{"formula": "LuSbO4", "sg": "P2/c", "xc": "MACE-MPA-0 (machine-learned potential)", "average volume per atom [Å3/atom]": 13}
{"formula": "hexagonal CoMnGe", "sg": "P6_3/mmc", "case": "under biaxial strain of +2.4% in the (10-10) plane", "xc": "HSEsol", "remark": "without LO-TO splitting", "highest optical phonon frequency at Γ [cm⁻¹]": 273}
{"formula": "PdNi2W3Ti6", "sg": "Immm", "xc": "r²SCAN", "average distance from Pd to its 8 nearest neighbors [Å]": 2.710}
{"formula": "MgRbSb", "sg": "P4/nmm", "xc": "TASK", "electron band mass [m0]": 0.33}
{"formula": "PNO", "sg": "I2_12_12_1", "case": "under biaxial strain of -1% in the (010) plane", "xc": "PBEsol", "strain-induced change in total energy [meV/atom]": 1.755, "average in-plane stress (tensile positive) [GPa]": -1.809}
{"formula": "Rb3SbF6", "sg": "R3", "xc": "optB86b-vdW", "formation energy from the elements [eV/atom]": -2.8}
{"formula": "AlMgCa", "sg": "P-62m", "xc": "PBEsol", "average volume per atom [Å3/atom]": 25}
{"formula": "akimotoite (MgSiO3)", "sg": "R-3", "case": "+1.5% uniaxial strain along [1-100]", "xc": "PBEsol", "static relative permittivity": 10, "experiment": "unstrained MgSiO3 (phase not stated): static permittivity 6 (ceramic, at 1 MHz)"}
{"formula": "FeTa5", "sg": "P4/mmm", "case": "under biaxial strain of -2.4% in the (100) plane", "xc": "EAM (force field)", "strain-induced change in total energy [meV/atom]": 10.11, "average in-plane stress (tensile positive) [GPa]": -3.994}
{"formula": "B2 MnPd", "sg": "Pm-3m", "case": "+2.4% biaxial strain in the (001) plane, other dimensions held", "xc": "rev-vdW-DF2", "remark": "not the ground state; doubtful", "Fermi-surface average of vF [10⁵ m/s]": 4.994}
{"formula": "Ru2W2GeSi7", "sg": "P4mm", "xc": "r2SCAN+D3(BJ)-ATM", "net magnetic moment μ [μB per atom]": 0.0}
{"formula": "HfCs2Br5I", "sg": "I4mm", "case": "+2% [110] uniaxial strain", "xc": "r²SCAN", "unit-cell edge length a [Å]": 7.954, "lattice parameter c [Å]": 11.05, "ρ_calc [g/cm3]": 4.611, "average nearest-neighbor distance [Å]": 2.934, "distance from hafnium to the closest atom in its first coordination shell [Å]": 2.608, "distance from hafnium to the furthest atom in its first coordination sphere [Å]": 2.874}
{"formula": "Mg2BaSb2", "sg": "C2/c", "xc": "HSE06", "calculated lowest direct bandgap [eV]": 1.796}
{"formula": "WTa5", "sg": "Cmmm", "xc": "MS-PBEl", "calculated band gap [eV]": 0.0}
{"formula": "ordered Mo0.5W0.5F5", "sg": "P-1", "xc": "r2SCAN+rVV10", "ρ_calc [g/cm3]": 4.957, "average nearest-neighbor distance [Å]": 1.866, "unit-cell edge length a [Å]": 4.872, "unit-cell edge length b [Å]": 5.248, "lattice parameter c [Å]": 7.407, "average distance from Mo to its 6 nearest neighbors [Å]": 1.932}
{"formula": "Al5P4As", "sg": "I-4m2", "xc": "PBEsol", "static relative permittivity": 11}
{"formula": "YHBr2", "sg": "P6_3/mmc", "xc": "vdW-DF-C09", "minimum optical phonon frequency ω_min at the Γ point (imaginary modes negative) [cm⁻¹]": 23.98}
{"formula": "Ga2In5P3Sb4", "sg": "R3m", "xc": "PBEsol", "calculated band gap [eV]": 0.0}
{"formula": "Ta2BaO6", "sg": "C2/m", "xc": "LDA", "calculated band gap [eV]": 4.0, "experiment": "Ta2BaO6 (orthorhombic): band gap 4.1 eV"}
{"formula": "PtRhTi", "sg": "P6_3/mmc", "xc": "PBEsol", "remark": "without LO-TO splitting", "highest optical phonon frequency at Γ [cm⁻¹]": 243}
{"formula": "Sr2HfTe4", "sg": "Pbam", "xc": "PBEsol", "formation energy from the elements [eV/atom]": -1.3}
{"formula": "RuMo", "sg": "P2_1/m", "xc": "SCAN", "remark": "doubtful", "Fermi-surface average of vF [10⁵ m/s]": 4.529}
{"formula": "AgNiCo", "sg": "I4mm", "xc": "HSE06", "remark": "doubtful: the cell isn't fully relaxed", "net magnetic moment μ [μB per atom]": 1.0}
{"formula": "WMoAgCs3O8", "sg": "P3m1", "xc": "rSCAN", "remark": "doubtful: it includes the strain energy of another functional's geometry", "formation energy from the elements [eV/atom]": -2.1}